Crystal & Case & Theory & Remark & Result \\
\hline
B$_{2}$H$_{6}$/hydroxylated anatase TiO$_{2}$(001), terminal OH density 4.7 nm⁻² & 0.78 intact molecules per nm² & r²SCAN+rVV10 & not checked against measurements; the real surface's reconstruction is left out & adsorption energy (negative if bound) -0.31 eV \\
gaseous SnH2(OMe2) & name: (dimethyl ether)dihydridotin & ωB97M-V without VV10//ωB97X-D3(BJ) & - & dipole moment 3.71 D \\